Relaxed structures from a DFT study of these cases:
- H2 adsorbed on AlN(0001), with NH2 on three in four of the top Al atoms and NH3 on the rest, carrying the product of Mo(cht)(CO)3 → Mo(cht)(CO)2* + CO
- the reaction Mo(cht)(CO)2* + H2 → Mo(cht)(CO)2(H2) (which leaves the surface) on AlN(0001), with NH2 on three in four of the top Al atoms and NH3 on the rest, carrying the product of Mo(cht)(CO)3 → Mo(cht)(CO)2* + CO
- the reaction Mo(cht)(CO)2* + H2 → MoH(CO)2(cht·H)* (and then MoC9H10O2 leaves to the gas) on AlN(0001), with NH2 on three in four of the top Al atoms and NH3 on the rest, carrying the product of Mo(cht)(CO)3 → Mo(cht)(CO)2* + CO
- the reaction Mo(cht)(CO)2* + H2 → Mo(cht)(CO)(H2)* + CO on AlN(0001), with NH2 on three in four of the top Al atoms and NH3 on the rest, carrying the product of Mo(cht)(CO)3 → Mo(cht)(CO)2* + CO

They can include metastable forms and reference structures, such as a clean host or a free molecule. Learned potentials proposed many of the starting structures, and made any amorphous part.

A slab (Al48C9H44MoN60O2), relaxed in r2SCAN+rVV10 with the first 57 atoms held:
164
Lattice="10.7517 0 0 -5.3759 9.3113 0 0 0 32.5" pbc="T T F"
H 1.787 0.009 6
H -0.886 1.552 6
H 1.786 3.095 6
H 7.163 3.113 6
H 4.49 4.656 6
H 1.787 6.216 6
H 7.163 6.199 6
H -0.885 7.759 6
H 1.787 9.303 6
N 7.169 0.002 7.022
N 4.48 1.552 7.023
N 9.854 1.552 7.022
N 1.793 3.106 7.022
N 7.169 3.103 7.022
N -0.896 4.656 7.023
N 4.478 4.656 7.022
N -3.583 6.209 7.023
N 1.793 6.206 7.022
N -0.897 7.76 7.023
N 4.48 7.759 7.023
N -3.583 9.31 7.023
Al 3.621 0.063 7.587
Al 0.896 1.552 7.617
Al 6.199 1.552 7.587
Al 3.62 3.04 7.587
Al -1.755 3.167 7.587
Al 0.823 4.656 7.587
Al 6.272 4.656 7.617
Al -1.755 6.144 7.587
Al 3.62 6.271 7.587
Al 0.896 7.76 7.617
Al 6.199 7.759 7.587
Al 3.621 9.248 7.587
N 3.584 0 9.482
N 8.96 0 9.482
N 0.896 1.552 9.482
N 6.272 1.552 9.482
N -1.792 3.104 9.482
N 3.584 3.104 9.482
N 0.896 4.656 9.482
N 6.272 4.656 9.482
N -1.792 6.208 9.482
N 3.584 6.208 9.482
N -4.48 7.759 9.482
N 0.896 7.759 9.482
Al 1.792 0 10.07
Al 7.168 0 10.07
Al -0.896 1.552 10.07
Al 4.48 1.552 10.07
Al 1.792 3.104 10.07
Al 7.168 3.104 10.07
Al -0.896 4.656 10.07
Al 4.48 4.656 10.07
Al -3.584 6.208 10.07
Al 1.792 6.208 10.07
Al -0.896 7.759 10.07
Al 4.48 7.759 10.07
N 1.792 0.006 11.947
N 7.169 3.11 11.95
N 4.485 4.649 11.946
N 1.791 6.213 11.946
N 7.161 6.207 11.949
N 1.787 9.309 11.947
N -0.888 1.55 11.952
N 4.479 1.55 11.962
N 1.785 3.1 11.951
N -0.897 4.656 11.954
N -0.892 7.76 11.951
N 4.484 7.758 11.961
Al 8.953 0.004 12.557
Al 0.9 1.548 12.589
Al 6.28 1.556 12.564
Al 3.575 3.108 12.562
Al 8.96 3.098 12.565
Al 0.9 4.661 12.56
Al 6.271 4.656 12.583
Al -1.798 6.211 12.555
Al 3.582 6.194 12.555
Al -4.467 7.768 12.567
Al 0.898 7.76 12.582
Al -1.799 9.304 12.566
N 6.278 1.564 14.445
N -1.783 3.095 14.447
N 3.563 3.102 14.443
N 0.897 4.673 14.439
N -1.805 6.21 14.427
N 3.589 6.184 14.432
N 3.573 9.307 14.434
N 0.904 1.541 14.475
N 6.27 4.658 14.461
N -4.461 7.782 14.457
N 0.899 7.76 14.46
N -1.801 9.302 14.453
Al 4.478 7.749 14.933
Al 4.476 1.551 14.957
Al -0.899 4.663 14.973
Al 1.809 0.014 15.128
Al 7.16 0.006 15.089
Al 9.857 1.536 15.071
Al 1.767 3.116 15.075
Al 7.178 3.114 15.09
Al 4.481 4.633 15.081
Al 1.804 6.217 15.079
Al 7.164 6.21 15.072
Al -0.894 7.746 15.066
N 7.064 0.037 16.923
N 9.871 1.341 16.909
N 4.497 1.501 16.873
N 1.552 3.119 16.902
N 7.309 3.209 16.933
N 4.535 4.453 16.914
N -0.929 4.734 16.901
N 7.045 6.229 16.935
N 1.938 6.324 16.922
N -0.868 7.616 16.909
N 4.484 7.694 16.852
N 1.745 0.004 17.09
H 0.807 0.422 17.197
H 5.288 0.907 17.158
H 4.64 2.457 17.219
H -1.822 4.333 17.219
H 7.045 5.258 17.244
H -0.865 5.738 17.176
H 5.301 7.144 17.171
H 3.587 7.289 17.164
H 4.56 8.667 17.161
H 9.007 1.036 17.338
H 3.655 1.113 17.307
H -0.14 4.18 17.252
H -0.059 8.104 17.284
H -3.792 8.325 17.286
H 1.759 2.288 17.441
H 7.956 2.597 17.407
H 2.548 5.666 17.388
H -2.908 6.626 17.419
H -1.642 8.029 17.418
H 7.12 0.856 17.507
H -0.42 2.039 17.48
H 6.466 3.309 17.482
H 1.846 3.909 17.457
H 3.738 4.143 17.45
H 5.081 5.07 17.498
H 1.114 6.458 17.493
H 1.869 8.521 17.475
H 4.619 8.723 19.025
C 2.916 2.139 19.524
C -1.245 9.252 19.494
Mo 2.256 0.314 19.556
O -0.089 9.077 19.557
O 3.34 3.22 19.651
H 5.979 6.918 19.669
H -0.853 1.573 19.845
C 5.279 8.935 19.854
C 6.156 7.852 20.19
C -0.164 0.901 20.345
H -2.917 6.967 21.123
C -3.494 7.884 21.059
C 0.448 1.365 21.634
C 1.917 1.01 21.678
H 0.353 2.45 21.699
C -2.947 9.011 21.73
H 2.56 1.762 22.125
H -1.973 8.858 22.184
H -0.094 0.948 22.495

A slab (Al48C9H46MoN60O2), relaxed in r2SCAN+rVV10 with the first 57 atoms held:
166
Lattice="10.7517 0 0 -5.3759 9.3113 0 0 0 32.5" pbc="T T F"
H 1.787 0.009 6
H -0.886 1.552 6
H 1.786 3.095 6
H 7.163 3.113 6
H 4.49 4.656 6
H 1.787 6.216 6
H 7.163 6.199 6
H -0.885 7.759 6
H 1.787 9.303 6
N 7.169 0.002 7.022
N 4.48 1.552 7.023
N 9.854 1.552 7.022
N 1.793 3.106 7.022
N 7.169 3.103 7.022
N -0.896 4.656 7.023
N 4.478 4.656 7.022
N -3.583 6.209 7.023
N 1.793 6.206 7.022
N -0.897 7.76 7.023
N 4.48 7.759 7.023
N -3.583 9.31 7.023
Al 3.621 0.063 7.587
Al 0.896 1.552 7.617
Al 6.199 1.552 7.587
Al 3.62 3.04 7.587
Al -1.755 3.167 7.587
Al 0.823 4.656 7.587
Al 6.272 4.656 7.617
Al -1.755 6.144 7.587
Al 3.62 6.271 7.587
Al 0.896 7.76 7.617
Al 6.199 7.759 7.587
Al 3.621 9.248 7.587
N 3.584 0 9.482
N 8.96 0 9.482
N 0.896 1.552 9.482
N 6.272 1.552 9.482
N -1.792 3.104 9.482
N 3.584 3.104 9.482
N 0.896 4.656 9.482
N 6.272 4.656 9.482
N -1.792 6.208 9.482
N 3.584 6.208 9.482
N -4.48 7.759 9.482
N 0.896 7.759 9.482
Al 1.792 0 10.07
Al 7.168 0 10.07
Al -0.896 1.552 10.07
Al 4.48 1.552 10.07
Al 1.792 3.104 10.07
Al 7.168 3.104 10.07
Al -0.896 4.656 10.07
Al 4.48 4.656 10.07
Al -3.584 6.208 10.07
Al 1.792 6.208 10.07
Al -0.896 7.759 10.07
Al 4.48 7.759 10.07
N 1.79 0.003 11.949
N 1.786 3.097 11.948
N 4.486 4.653 11.944
N 1.789 6.214 11.944
N 1.789 9.31 11.95
N 4.481 1.55 11.96
N -0.89 1.551 11.954
N 7.168 3.107 11.952
N -0.898 4.655 11.952
N 7.162 6.207 11.952
N -0.891 7.763 11.951
N 4.483 7.76 11.961
Al 8.954 0.004 12.565
Al 0.897 1.546 12.587
Al 6.279 1.554 12.57
Al 3.579 3.108 12.554
Al 8.96 3.099 12.567
Al 0.9 4.658 12.551
Al 6.273 4.654 12.582
Al -1.795 6.212 12.554
Al 3.581 6.198 12.551
Al -4.47 7.765 12.572
Al 0.898 7.762 12.582
Al -1.8 9.307 12.568
N 3.572 3.109 14.429
N 0.901 4.661 14.424
N -1.795 6.213 14.426
N 3.581 6.191 14.424
N 3.575 9.309 14.446
N 0.9 1.539 14.472
N 6.275 1.559 14.456
N -1.784 3.099 14.454
N 6.273 4.653 14.461
N -4.468 7.773 14.464
N 0.901 7.763 14.461
N -1.806 9.31 14.456
Al 4.471 1.557 14.971
Al -0.891 4.665 14.974
Al 4.472 7.747 14.957
Al 1.803 0.008 15.129
Al 7.159 0.004 15.098
Al 9.858 1.54 15.077
Al 1.781 3.106 15.056
Al 7.177 3.111 15.092
Al 4.479 4.646 15.065
Al -3.578 6.205 15.07
Al 1.794 6.208 15.064
Al -0.894 7.755 15.069
N 7.091 0.026 16.935
N 9.876 1.359 16.918
N 4.437 1.613 16.891
N 1.636 3.103 16.893
N 7.302 3.193 16.938
N 4.551 4.51 16.912
N -0.844 4.726 16.905
N 7.11 6.191 16.929
N 1.868 6.281 16.922
N 4.428 7.605 16.879
N -0.871 7.675 16.913
H 3.537 7.122 17.14
N -3.685 9.24 17.08
H 0.748 0.348 17.175
H 4.5 2.618 17.167
H -0.001 4.212 17.213
H 7.186 5.213 17.217
H -0.802 5.724 17.19
H 5.248 7.053 17.174
H -3.858 8.242 17.225
H 9.017 0.981 17.303
H 5.227 1.09 17.271
H 3.594 1.212 17.313
H 1.516 2.193 17.322
H -1.694 4.299 17.282
H 5.347 4.986 17.32
H 1.046 6.724 17.32
H -0.099 8.239 17.264
H 4.47 8.528 17.305
H 7.987 2.592 17.373
H 2.372 3.518 17.446
H 1.907 5.387 17.396
H -2.868 6.634 17.41
H -1.672 8.054 17.407
H 7.087 0.863 17.497
H -0.5 2.057 17.545
H 6.48 3.234 17.526
H 3.768 4.81 17.478
H 1.894 8.541 17.529
H 5.579 6.889 19.233
H 4.289 8.862 19.319
C 4.046 0.008 19.475
Mo 2.127 0.199 19.491
C 2.721 2.032 19.507
O 3.107 3.13 19.63
O -0.167 9.242 19.574
H 0.688 4.317 19.827
H 0.103 4.768 19.922
C 5.952 7.656 19.901
C 5.175 8.862 19.943
H -3.098 6.452 20.21
H -0.572 1.586 20.36
C -3.59 7.366 20.534
C 0.062 0.742 20.623
C 1.184 0.973 21.447
C -2.886 8.254 21.378
H -1.884 7.949 21.657
H 1.336 1.998 21.765
C -3.595 9.204 22.314
H -4.341 8.703 22.946
H 2.521 0.346 22.972

A slab (Al48C9H46MoN60O2), relaxed in r2SCAN+rVV10 with the first 57 atoms held:
166
Lattice="10.7517 0 0 -5.3759 9.3113 0 0 0 32.5" pbc="T T F"
H 1.787 0.009 6
H -0.886 1.552 6
H 1.786 3.095 6
H 7.163 3.113 6
H 4.49 4.656 6
H 1.787 6.216 6
H 7.163 6.199 6
H -0.885 7.759 6
H 1.787 9.303 6
N 7.169 0.002 7.022
N 4.48 1.552 7.023
N 9.854 1.552 7.022
N 1.793 3.106 7.022
N 7.169 3.103 7.022
N -0.896 4.656 7.023
N 4.478 4.656 7.022
N -3.583 6.209 7.023
N 1.793 6.206 7.022
N -0.897 7.76 7.023
N 4.48 7.759 7.023
N -3.583 9.31 7.023
Al 3.621 0.063 7.587
Al 0.896 1.552 7.617
Al 6.199 1.552 7.587
Al 3.62 3.04 7.587
Al -1.755 3.167 7.587
Al 0.823 4.656 7.587
Al 6.272 4.656 7.617
Al -1.755 6.144 7.587
Al 3.62 6.271 7.587
Al 0.896 7.76 7.617
Al 6.199 7.759 7.587
Al 3.621 9.248 7.587
N 3.584 0 9.482
N 8.96 0 9.482
N 0.896 1.552 9.482
N 6.272 1.552 9.482
N -1.792 3.104 9.482
N 3.584 3.104 9.482
N 0.896 4.656 9.482
N 6.272 4.656 9.482
N -1.792 6.208 9.482
N 3.584 6.208 9.482
N -4.48 7.759 9.482
N 0.896 7.759 9.482
Al 1.792 0 10.07
Al 7.168 0 10.07
Al -0.896 1.552 10.07
Al 4.48 1.552 10.07
Al 1.792 3.104 10.07
Al 7.168 3.104 10.07
Al -0.896 4.656 10.07
Al 4.48 4.656 10.07
Al -3.584 6.208 10.07
Al 1.792 6.208 10.07
Al -0.896 7.759 10.07
Al 4.48 7.759 10.07
N 1.792 0.006 11.947
N 7.169 3.11 11.95
N 4.485 4.65 11.946
N 1.791 6.213 11.946
N 7.161 6.207 11.949
N 1.788 9.31 11.947
N -0.888 1.55 11.952
N 4.479 1.55 11.962
N 1.785 3.1 11.951
N -0.897 4.656 11.954
N -0.892 7.761 11.951
N 4.484 7.758 11.961
Al 8.953 0.004 12.557
Al 0.9 1.548 12.589
Al 6.28 1.556 12.564
Al 3.575 3.108 12.562
Al 8.96 3.098 12.564
Al 0.9 4.661 12.56
Al 6.271 4.656 12.583
Al -1.798 6.212 12.555
Al 3.582 6.195 12.555
Al -4.467 7.768 12.567
Al 0.898 7.76 12.582
Al -1.799 9.304 12.566
N 6.278 1.564 14.445
N -1.783 3.095 14.447
N 3.563 3.102 14.443
N 0.897 4.673 14.438
N -1.805 6.211 14.427
N 3.59 6.185 14.431
N 3.573 9.308 14.433
N 0.905 1.542 14.475
N 6.27 4.658 14.461
N -4.461 7.783 14.457
N 0.899 7.76 14.46
N -1.801 9.302 14.453
Al 4.478 7.749 14.933
Al 4.476 1.551 14.957
Al -0.899 4.663 14.972
Al 1.81 0.015 15.128
Al 7.16 0.007 15.088
Al 9.857 1.537 15.071
Al 1.767 3.116 15.075
Al 7.178 3.114 15.089
Al 4.481 4.633 15.081
Al 1.804 6.217 15.078
Al 7.164 6.211 15.071
Al -0.893 7.746 15.067
N 7.064 0.036 16.923
N 9.872 1.342 16.909
N 4.498 1.502 16.873
N 1.551 3.121 16.902
N 7.307 3.209 16.932
N 4.535 4.454 16.915
N -0.932 4.733 16.899
N 7.046 6.231 16.935
N 1.939 6.324 16.92
N -0.868 7.619 16.911
N 4.485 7.696 16.852
N 1.747 0.005 17.09
H 0.808 0.423 17.198
H 5.29 0.909 17.158
H 4.641 2.458 17.219
H -1.824 4.333 17.217
H 7.044 5.26 17.245
H -0.867 5.736 17.177
H 5.302 7.147 17.172
H 3.588 7.291 17.165
H 4.56 8.67 17.16
H 9.008 1.041 17.34
H 3.656 1.114 17.307
H -0.143 4.18 17.252
H -0.058 8.107 17.282
H -3.791 8.326 17.287
H 1.764 2.293 17.443
H 7.952 2.598 17.41
H 3.736 4.146 17.449
H 2.552 5.669 17.386
H -2.905 6.626 17.417
H -1.641 8.036 17.418
H 7.123 0.853 17.509
H -0.416 2.041 17.476
H 6.463 3.313 17.48
H 1.84 3.915 17.454
H 5.079 5.073 17.499
H 1.115 6.45 17.492
H 1.87 8.518 17.472
H 4.624 8.729 19.024
C 2.907 2.151 19.524
C -1.244 9.264 19.496
Mo 2.258 0.321 19.556
O -0.087 9.089 19.563
O 3.322 3.235 19.655
H -0.008 6.287 19.721
H 5.984 6.925 19.671
H -0.845 1.581 19.841
H 0.2 5.593 19.894
C 5.282 8.941 19.855
C 6.16 7.859 20.192
C -0.159 0.908 20.345
H -2.914 6.974 21.128
C -3.491 7.891 21.062
C 0.45 1.372 21.635
C 1.92 1.018 21.679
H 0.354 2.456 21.701
C -2.944 9.019 21.731
H 2.563 1.77 22.125
H -1.971 8.866 22.186
H -0.092 0.953 22.494

A slab (Al48C9H44MoN60O2), relaxed in r2SCAN+rVV10 with the first 57 atoms held:
164
Lattice="10.7517 0 0 -5.3759 9.3113 0 0 0 32.5" pbc="T T F"
H 1.787 0.009 6
H -0.886 1.552 6
H 1.786 3.095 6
H 7.163 3.113 6
H 4.49 4.656 6
H 1.787 6.216 6
H 7.163 6.199 6
H -0.885 7.759 6
H 1.787 9.303 6
N 7.169 0.002 7.022
N 4.48 1.552 7.023
N 9.854 1.552 7.022
N 1.793 3.106 7.022
N 7.169 3.103 7.022
N -0.896 4.656 7.023
N 4.478 4.656 7.022
N -3.583 6.209 7.023
N 1.793 6.206 7.022
N -0.897 7.76 7.023
N 4.48 7.759 7.023
N -3.583 9.31 7.023
Al 3.621 0.063 7.587
Al 0.896 1.552 7.617
Al 6.199 1.552 7.587
Al 3.62 3.04 7.587
Al -1.755 3.167 7.587
Al 0.823 4.656 7.587
Al 6.272 4.656 7.617
Al -1.755 6.144 7.587
Al 3.62 6.271 7.587
Al 0.896 7.76 7.617
Al 6.199 7.759 7.587
Al 3.621 9.248 7.587
N 3.584 0 9.482
N 8.96 0 9.482
N 0.896 1.552 9.482
N 6.272 1.552 9.482
N -1.792 3.104 9.482
N 3.584 3.104 9.482
N 0.896 4.656 9.482
N 6.272 4.656 9.482
N -1.792 6.208 9.482
N 3.584 6.208 9.482
N -4.48 7.759 9.482
N 0.896 7.759 9.482
Al 1.792 0 10.07
Al 7.168 0 10.07
Al -0.896 1.552 10.07
Al 4.48 1.552 10.07
Al 1.792 3.104 10.07
Al 7.168 3.104 10.07
Al -0.896 4.656 10.07
Al 4.48 4.656 10.07
Al -3.584 6.208 10.07
Al 1.792 6.208 10.07
Al -0.896 7.759 10.07
Al 4.48 7.759 10.07
N 1.791 0.006 11.945
N 7.162 6.202 11.945
N -0.888 7.756 11.945
N 7.163 -0.001 11.952
N -0.894 1.549 11.951
N 4.482 1.555 11.958
N 1.788 3.104 11.951
N 7.168 3.108 11.953
N -0.895 4.654 11.958
N 4.483 4.651 11.952
N 1.794 6.213 11.951
N 4.477 7.758 11.957
Al -4.474 7.761 12.549
Al 8.953 0.003 12.566
Al 0.895 1.555 12.577
Al 6.278 1.556 12.571
Al 3.577 3.106 12.57
Al 8.959 3.097 12.568
Al 0.903 4.662 12.566
Al 6.27 4.654 12.585
Al -1.798 6.211 12.553
Al 3.585 6.198 12.567
Al 0.898 7.759 12.584
Al -1.789 9.305 12.551
N 0.901 4.675 14.449
N -1.805 6.212 14.427
N -4.471 7.765 14.423
N -1.785 9.3 14.424
N 3.573 9.307 14.449
N 0.894 1.554 14.453
N 6.275 1.564 14.458
N -1.783 3.094 14.454
N 3.565 3.098 14.457
N 6.269 4.655 14.465
N 3.596 6.191 14.451
N 0.899 7.759 14.463
Al 1.803 0.005 15.042
Al 4.474 1.545 14.981
Al -0.899 4.665 14.969
Al 4.488 7.756 14.964
Al 7.156 0.005 15.096
Al 9.861 1.536 15.084
Al 1.766 3.11 15.084
Al 7.179 3.114 15.094
Al 4.483 4.631 15.093
Al 1.809 6.224 15.087
Al 7.159 6.213 15.062
Al -0.896 7.751 15.063
N 7.026 0.048 16.934
N 1.873 0.095 16.899
N 4.41 1.449 16.913
N 9.889 1.37 16.935
N 1.562 3.151 16.923
N 7.293 3.229 16.94
N 4.537 4.461 16.932
N -0.932 4.74 16.901
N 7.07 6.252 16.933
N 1.958 6.35 16.929
N -0.867 7.63 16.922
N 4.574 7.751 16.897
H 1.012 0.552 17.198
H 5.184 0.852 17.229
H 3.501 1.01 17.178
H -1.826 4.338 17.212
H -0.869 5.744 17.176
H 5.413 7.205 17.179
H 4.666 8.729 17.202
H 4.505 2.382 17.317
H -0.143 4.188 17.255
H 7.073 5.283 17.251
H -2.832 6.636 17.336
H 3.705 7.347 17.261
H -0.026 8.091 17.264
H -3.53 8.496 17.343
H 9.02 1.111 17.382
H 7.913 2.615 17.444
H 6.421 3.335 17.445
H 1.825 3.998 17.407
H 3.726 4.155 17.45
H 2.611 5.723 17.378
H -1.611 8.121 17.404
H 7.117 0.898 17.469
H -0.395 2.105 17.451
H 1.874 2.368 17.482
H 5.066 5.098 17.512
H 1.145 6.455 17.521
H 1.941 8.562 17.483
H 0.318 0.42 19.175
H -3.922 7.662 19.222
O 3.125 2.917 19.703
O -0.28 8.844 19.826
C 0.539 0.028 20.161
C -4.143 8.102 20.188
C 2.845 1.977 20.327
C -1.26 9.088 20.396
H -0.115 1.873 20.977
H -2.925 6.612 21.077
Mo 2.454 0.32 21.289
C 0.192 0.872 21.262
C -3.623 7.406 21.324
C 0.443 0.646 22.603
C -3.714 7.778 22.652
H 4.956 8.057 23.168
C -4.839 8.593 23.245
H 0.283 1.492 23.264
H -3.088 7.224 23.344
H -4.645 8.725 24.31

A slab (Al48C9H46MoN60O2), relaxed in r2SCAN+rVV10 with the first 57 atoms held:
166
Lattice="10.7517 0 0 -5.3759 9.3113 0 0 0 32.5" pbc="T T F"
H 1.787 0.009 6
H -0.886 1.552 6
H 1.786 3.095 6
H 7.163 3.113 6
H 4.49 4.656 6
H 1.787 6.216 6
H 7.163 6.199 6
H -0.885 7.759 6
H 1.787 9.303 6
N 7.169 0.002 7.022
N 4.48 1.552 7.023
N 9.854 1.552 7.022
N 1.793 3.106 7.022
N 7.169 3.103 7.022
N -0.896 4.656 7.023
N 4.478 4.656 7.022
N -3.583 6.209 7.023
N 1.793 6.206 7.022
N -0.897 7.76 7.023
N 4.48 7.759 7.023
N -3.583 9.31 7.023
Al 3.621 0.063 7.587
Al 0.896 1.552 7.617
Al 6.199 1.552 7.587
Al 3.62 3.04 7.587
Al -1.755 3.167 7.587
Al 0.823 4.656 7.587
Al 6.272 4.656 7.617
Al -1.755 6.144 7.587
Al 3.62 6.271 7.587
Al 0.896 7.76 7.617
Al 6.199 7.759 7.587
Al 3.621 9.248 7.587
N 3.584 0 9.482
N 8.96 0 9.482
N 0.896 1.552 9.482
N 6.272 1.552 9.482
N -1.792 3.104 9.482
N 3.584 3.104 9.482
N 0.896 4.656 9.482
N 6.272 4.656 9.482
N -1.792 6.208 9.482
N 3.584 6.208 9.482
N -4.48 7.759 9.482
N 0.896 7.759 9.482
Al 1.792 0 10.07
Al 7.168 0 10.07
Al -0.896 1.552 10.07
Al 4.48 1.552 10.07
Al 1.792 3.104 10.07
Al 7.168 3.104 10.07
Al -0.896 4.656 10.07
Al 4.48 4.656 10.07
Al -3.584 6.208 10.07
Al 1.792 6.208 10.07
Al -0.896 7.759 10.07
Al 4.48 7.759 10.07
N 1.79 0.007 11.946
N 7.161 6.204 11.946
N -0.889 7.758 11.946
N 7.164 -0.001 11.951
N -0.892 1.548 11.951
N 4.48 1.555 11.957
N 1.787 3.102 11.951
N 7.168 3.109 11.951
N -0.894 4.654 11.957
N 4.483 4.652 11.951
N 1.795 6.212 11.95
N 4.478 7.759 11.959
Al -1.799 6.211 12.549
Al 8.954 0.003 12.569
Al 0.895 1.553 12.583
Al 6.278 1.556 12.567
Al 3.576 3.108 12.567
Al 8.96 3.095 12.566
Al 0.903 4.661 12.565
Al 6.27 4.655 12.583
Al 3.585 6.199 12.569
Al -4.475 7.763 12.556
Al 0.9 7.759 12.579
Al -1.793 9.306 12.551
N -1.783 3.094 14.449
N 0.902 4.674 14.449
N -1.804 6.211 14.424
N -4.471 7.769 14.432
N -1.79 9.302 14.427
N 0.895 1.553 14.463
N 6.275 1.565 14.45
N 3.564 3.101 14.453
N 6.269 4.656 14.461
N 3.596 6.193 14.455
N 0.9 7.758 14.457
N 3.573 9.307 14.453
Al 4.476 1.547 14.97
Al -0.9 4.662 14.961
Al -0.894 7.75 15.045
Al 4.487 7.758 14.978
Al 1.801 0.006 15.065
Al 7.154 0.006 15.091
Al 9.856 1.537 15.094
Al 1.768 3.11 15.082
Al 7.179 3.115 15.09
Al 4.485 4.634 15.089
Al 1.808 6.224 15.087
Al 7.16 6.212 15.063
N 1.878 0.078 16.937
N 7 0.055 16.93
N 9.894 1.386 16.937
N 4.43 1.48 16.902
N 1.577 3.173 16.927
N 7.316 3.227 16.929
N 4.537 4.453 16.93
N -0.939 4.746 16.893
N 7.056 6.238 16.927
N 1.926 6.351 16.927
N -0.879 7.664 16.911
N 4.584 7.752 16.908
H 1.038 0.57 17.244
H 5.22 0.902 17.217
H 3.534 1.04 17.188
H -1.839 4.345 17.199
H -0.879 5.749 17.155
H 5.414 7.188 17.185
H -0.049 8.166 17.23
H 4.702 8.722 17.226
H 4.53 2.432 17.27
H -0.155 4.196 17.257
H 7.081 5.272 17.251
H 3.722 7.372 17.302
H -1.647 8.204 17.299
H 7.166 0.913 17.435
H 9.076 1.088 17.447
H 7.971 2.622 17.402
H 1.806 4.054 17.367
H 3.688 4.211 17.42
H 2.597 5.792 17.433
H -2.892 6.666 17.373
H -3.593 8.474 17.365
H -0.345 2.079 17.466
H 1.907 2.416 17.512
H 6.472 3.299 17.483
H 5.081 5.08 17.507
H 1.125 6.529 17.517
H 1.977 8.583 17.465
H -1.196 6.852 19.058
H -2.313 8.84 19.519
O 6.157 1.879 19.654
O 3 8.278 19.796
C -1.23 7.12 20.11
C 5.895 0.916 20.244
C -1.896 8.334 20.384
C 1.986 8.322 20.356
H 0.248 5.652 20.47
C -0.349 6.423 20.946
Mo 0.257 8.582 21.252
H 3.004 0.727 21.57
C -2.039 9.008 21.637
C -0.24 6.506 22.429
H 6.461 0.062 22.553
H 0.643 7.201 22.712
H 0.128 5.561 22.833
H -2.347 6.509 22.932
C -1.609 8.542 22.858
C -1.442 7.071 23.181
H -1.639 9.232 23.691
H -1.268 6.962 24.252
